Task: estimate the r2SCAN on r2SCAN+rVV10 geometries result for a surface Hf atom (bonded to 5 O and F, and to Cl of the adsorbate; 3.4 Å below the adsorbate-free surface's top heavy atom) beside intact adsorbed ZrCl4 on amorphous HfO$_2$ surface at a coverage of 6.7 F atoms per nm² (0.84 nm⁻² coverage) (remark: one small patch, and a learned potential made the glass; the surface is metastable, as it has a lower form; a bond of the surface opens).
Answer: Bader charge of Hf (ground state) 2.63 e and Bader charge of Hf (with the core hole, counting its charge) 2.77 e